Calculated properties

When SnGeO4 [P21/c] is calculated with DFT (r2SCAN), the energy of formation is -1.7 eV/atom.

When Li3AlGa2O6 [No. 12] is calculated with revPBE, the energy of formation is -2.0 eV/atom.